With HSE06, we obtain for V2GaC (space group P63/mmc) a bulk modulus of 202 GPa. Calculations on Ta4Mo3 (space group C2/m) (+1% biaxial strain parallel to (001)) with SOGGA11 yield a calculated band gap of 0.0 eV. With r2SCAN, we obtain for Be2Si2NAs3 (space group C2) a mean electron mass of 0.29 m_e. In the lab, ZnAl2O4 (spinel, Fd-3m) shows a bulk modulus of 204 GPa (powder, 298 K, isothermal, third-order Birch-Murnaghan fit, high-pressure X-ray diffraction). With rigid-ion Morse (force field), we obtain for zinc aluminate (space group Cmcm) a bulk modulus of 234 GPa. Calculations on B2AsN (space group P-4m2) with MACE-MPA-0 (machine-learned potential) (remark: doubtful: it relaxed to a cell whose proportions differ from the given one's by over 8%) yield an elastic constant C44 of 194.4 GPa, a Poisson's ratio (Hill average) of 0.259, a Vickers hardness (empirical estimate) of 21.38 GPa, a longitudinal speed of sound in a polycrystal of 9.458 km/s, a transverse speed of sound in a polycrystal of 5.395 km/s and an elastic Debye temperature of 844.8 K. Calculations on Na2OsCl6 (space group R-3) (-1% biaxial strain in the (0001) plane) with HSE12s yield a largest spin moment on one atom of 1.688 μB. With HSE06, we obtain for CoAu3In4 (space group P-3m1) a density of states within about 0.2 eV of the Fermi level of 0.418 states/eV per atom. With HSE06, we obtain for K2HgSiTe4 (space group P42/mcm) (P-42m order with 0% unlike pairs) a density of 5.274 g/cm³, a mean distance to the nearest neighbour of 2.903 Å, a lattice constant a of 8.686 Å and a lattice constant c of 6.820 Å. Calculations on C2H5NO2 (space group P21) (at 4 GPa) with r²SCAN+rVV10 yield a calculated band gap of 5.6 eV. Calculations on LaY2Co4Ga2 (space group C2/m) with GAM yield a net moment of 0.5 μB/atom. Calculations on Ca2ScCu4Ge3 (space group P-4m2) with AM05 yield a density of states within about 0.2 eV of the Fermi level of 0.418 states/eV per atom. With PBEsol+U, we obtain for triuranium octoxide (space group Cmmm) (+0.75% biaxial strain parallel to (010)) a net moment of 0.2 μB/atom. Calculations on a sheet of VBr3 (on the lattice of VCl3) with PBEsol yield a largest spin moment on one atom of 1.711 μB. With PET-OMat-S (machine-learned potential), we obtain for VRuCoNi (space group Pmmm) a lowest optical phonon at the zone centre (negative if imaginary) of 159.6 cm⁻¹. Calculations on Zn3HgSe2Te2 (space group Amm2) with GAM yield a median energy of the optical transitions of 4.138 eV. Calculations on K2Ge2H4ICl (space group Pm) with PBEsol yield a calculated smallest direct gap of 2.413 eV. Calculations on ZrAgSb (space group Pnma) with PBEsol yield a volume of 21 Å³/atom. With PET-OMAD-S (machine-learned potential), we obtain for Cu3AsS4 (space group Pc) a bulk modulus of 69 GPa. Calculations on LaRuPbSi (space group P21/m) (uniaxial [010] strain of +2%, laterally clamped) with r²SCAN+SOC yield a density of states within about 0.2 eV of the Fermi level of 0.383 states/eV per atom. Calculations on platinum sesquisulfide (space group R-3m) (pressurized to 1.5 GPa) with rev-vdW-DF2 yield a volume of 17 Å³/atom. Calculations on C11H20N2S3 (space group P1) with r²SCAN+D3(BJ) (remark: doubtful) yield a hole mass (harmonic mean over directions) of 5.952 m_e. Calculations on MnIr7 (space group I4/mmm) with r2SCAN yield a volume of 14 Å³/atom. With PBEsol, we obtain for Mg3CdF8 (space group Cmmm) (+1.5% biaxial strain parallel to (100)) a static permittivity of 7. Calculations on HT-TiPtGe (space group Pnma) (-2.25% equibiaxial strain in (001), other strain components zero) with PET-OMat-S (machine-learned potential) yield an energy relative to the unstrained cell of 19.53 meV/atom and a mean in-plane stress, positive in tension of -9.303 GPa.